First-principles data

Na₃Eu(PO₄)₂ (space group No. 12) was studied in DFT-r2SCAN, where its number of electrons in occupied 5d states per Eu atom equals 1.1, its occupied Eu 5d band center relative to the valence band maximum equals -3.42 eV, its number of electrons in occupied 4f states per Eu atom equals 6.2, its occupied Eu 4f band center relative to the valence band maximum equals -0.90 eV, its number of electrons in occupied 3p states per P atom equals 1.1 and its occupied P 3p band center relative to the valence band maximum equals -4.86 eV.
BaCuZnGa₂ (space group No. 119) was studied in DFT-r2SCAN, where its 450 nm reflectance equals 51 %, its 550 nm reflectance equals 49 %, its 633 nm reflectance equals 57 % and its 650 nm reflectance equals 58 %.
SrPb₂(BO₃)₂ (space group No. 147) was studied in r2SCAN+rVV10, where its E_form equals -2.32 eV/atom.
RbAgPuSe₂S (space group No. 11) was studied in DFT-HSE06, where its calculated minimum direct band gap equals 0.73 eV.
ZnMoO₄ (space group No. 12) was studied in DFT-r2SCAN, where its E_form equals -1.97 eV/atom. Measurements on ZnMoO4 (P-1) find a formation enthalpy of -1139.7 kJ/mol.
Within r2SCAN+rVV10 shifted to the HSE06 gap, C₇H₁₆N₂O (space group No. 18) is found to have a n(0) of 1.57, an electronic contribution to the dielectric constant of 2.46, a refractive index at 589 nm of 1.58, a static electronic birefringence of 0.037, an optical anisotropy Δn (589 nm) of 0.038 and an Abbe number Vd of 60.
Within r2SCAN+rVV10, C₁₆H₁₀BrN₄O₃Re (space group No. 2) is found to have a number of electrons in occupied 5d states per Re atom of 5.8, an occupied Re 5d band center relative to the valence band maximum of -2.24 eV, a number of electrons in occupied 2p states per C atom of 2.6, an occupied C 2p band center relative to the valence band maximum of -5.38 eV, a number of electrons in occupied 2p states per O atom of 4.4 and an occupied O 2p band center relative to the valence band maximum of -5.78 eV.
Within DFT-r2SCAN, SrPt₂SnGe (space group No. 129) is found to have an abs. cross section per particle volume (small sphere in water, 400–700 nm) of 29 μm²/μm³ and an abs. cross section per particle volume (small sphere in water, 700–1350 nm) of 5.7 μm²/μm³.
GdMg (space group P4/mmm) was studied in DFT-r2SCAN, where its 11 component of the elastic stiffness tensor in Voigt notation equals 52.9 GPa, its 12 component of the elastic stiffness tensor in Voigt notation equals 35.5 GPa, its 13 component of the elastic stiffness tensor in Voigt notation equals 31.3 GPa, its 33 component of the elastic stiffness tensor in Voigt notation equals 68.4 GPa, its 44 component of the elastic stiffness tensor in Voigt notation equals 40.2 GPa and its 66 component of the elastic stiffness tensor in Voigt notation equals 40.7 GPa.
Within DFT-r2SCAN, Rb₂Cu₂CrS₄ (space group No. 132) is found to have a Cr–S nearest-neighbor distance of 2.21 Å, a Cu–S nearest-neighbor distance of 2.33 Å and a Rb–S nearest-neighbor distance of 3.44 Å.
Within DFT-HSE06, ZrBr₂Cl₂ (space group No. 13) is found to have a calculated minimum direct band gap of 4.21 eV and a calculated band gap in the presence of spin-orbit coupling of 4.00 eV.
GeWF6 (space group R-3) was studied in DFT-HSE06, where its max. abs. magnetic moment per W atom (within atomic spheres) equals 0.95 Bohr magnetons.
Sr5Ru2N7 (space group P-1) was studied in DFT-HSE06, where its calculated bandgap equals 1.38 eV.
Within r2SCAN+rVV10, ordered La₂Se₀.₅S₂.₅ (space group No. 71) is found to have a bulk modulus divided by modulus of rigidity of 2.49, a vl of 4.70 km s⁻¹, a transverse acoustic velocity of 2.40 km s⁻¹, an average acoustic velocity of 2.69 km s⁻¹, a Debye temperature of 262 K and a minimum phonon thermal conductivity of 0.56 W m-1 K-1.
Within DFT-r2SCAN, Ir₅Zn (space group No. 123) is found to have a L* (CIELAB colour) of 87, an a* of -2, a colour coordinate b* of 1 and a chroma (C*ab) of 2.
YAs₃O₉ (space group No. 9) was studied in r2SCAN shifted to the HSE06 gap, where its n(0) equals 1.65, its electronic contribution to the dielectric constant equals 2.74, its refractive index at 589 nm equals 1.67, its static electronic birefringence equals 0.019, its optical anisotropy Δn (589 nm) equals 0.020 and its Abbe number Vd equals 48.
Sr₆ScAl(BO₃)₆ (space group No. 148) was studied in GW (G0W0 from r2SCAN), where its calculated bandgap equals 8.18 eV.
Ni₂SbO₃ (space group No. 2) was studied in DFT-HSE06, where its calculated bandgap equals 1.64 eV.
Within r2SCAN+rVV10, Rb₅SiAs₃ (space group No. 62) is found to have an occupied As 4p band center relative to the valence band maximum of -1.42 eV.
Ir₂HfGa (space group No. 139) was studied in DFT-r2SCAN, where its N_5d(EF) of Ir in states/(eV·Ir atom) equals 0.19, its N_5d(EF) of Hf in states/(eV·Hf atom) equals 0.20, its N_4s(EF) of Ga in states/(eV·Ga atom) equals 0.024 and its N_4p(EF) of Ga in states/(eV·Ga atom) equals 0.13.
Within DFT-r2SCAN, tungsten bronze NaBa₂Nb₅O₁₅ (space group No. 100) is found to have a volume per atom of 13.7 A^3/atom.
Within r2SCAN+rVV10, C₃₀H₂₈N₄ (space group No. 2) is found to have an electron m* at 16° relative to [011̄] of 1.2 m₀, an electron effective mass me* at 14° from a of 2.8 m₀ and an electron m* at 32° relative to [111] of 15 m₀.
Within DFT-r2SCAN, Mg₅Pd₆Al (space group No. 71) is found to have a Vzz(Al) of 0.26 ×10²¹ V/m², an asymmetry parameter η of the Al EFG tensor of 0.81, a magnitude of the Al quadrupole coupling constant of 0.909 MHz and a highest NQR transition frequency for Al of 0.248 MHz.
Sr2Ag6Ga3 (space group R-3c) was studied in DFT-r2SCAN, where its Re(ε) at 633 nm equals -8.3 and its Im(ε) at 633 nm equals 21.
YNb₂Ga₂ (space group No. 139) was studied in DFT-r2SCAN, where its abs. cross section per particle volume (small sphere in water, 400–700 nm) equals 11 μm²/μm³ and its abs. cross section per particle volume (small sphere in water, 700–1350 nm) equals 7.9 μm²/μm³.
Li₆MoN₄ (space group No. 137) was studied in DFT-r2SCAN, where its number of electrons in occupied 4d states per Mo atom equals 3.9, its occupied Mo 4d band center relative to the valence band maximum equals -3.35 eV, its number of electrons in occupied 2p states per N atom equals 4.5 and its occupied N 2p band center relative to the valence band maximum equals -1.79 eV.
Within DFT-HSE06, Ba3Ce2UN6 (space group C2/m) is found to have a calculated bandgap of 0.00 eV.
Within r2SCAN+rVV10 shifted to the HSE06 gap, Ag₃IBr₂ (space group No. 44) is found to have a calculated absorption threshold measured from the band-gap energy of 0.03 eV, an optical absorption edge at 10 μm⁻¹ (direct transitions only) of 4.04 eV, an optical absorption coefficient for vertical transitions at a wavelength of 589 nm of 0.00 per μm and an ideal solar cell efficiency for a 0.5 μm thick absorber with direct absorption only of 14.1 %.
Ce2Tc2Si2C (space group C2/m) was studied in DFT-r2SCAN, where its N_5d(EF) of Ce in states/(eV·Ce atom) equals 0.51, its N_4f(EF) of Ce in states/(eV·Ce atom) equals 1.21, its N_4d(EF) of Tc in states/(eV·Tc atom) equals 0.62, its N_3p(EF) of Si in states/(eV·Si atom) equals 0.16 and its N_2p(EF) of C in states/(eV·C atom) equals 0.069.
La₂Ru₂Zn (space group No. 71) was studied in DFT-r2SCAN (remark: elastically unstable), where its 44 component of the elastic stiffness tensor in Voigt notation equals 1.2 GPa, its 55 component of the elastic stiffness tensor in Voigt notation equals -0.1 GPa and its 66 component of the elastic stiffness tensor in Voigt notation equals -19.9 GPa.
Within DFT-r2SCAN, MoNi₂Ru (space group No. 119) is found to have a Mo–Ni nearest-neighbor distance of 2.60 Å, a Mo–Ru nearest-neighbor distance of 2.60 Å and a closest Ni–Ni contact distance of 2.60 Å.
Within DFT-r2SCAN, Li₃YPu₂S₆ (space group No. 12) is found to have a distance to the convex hull of 9 meV/atom, an atomization energy per atom of 4.73 eV/atom, a density of 5.16 g cm⁻³ and a formation enthalpy with spin-orbit coupling of -1.967 eV/atom.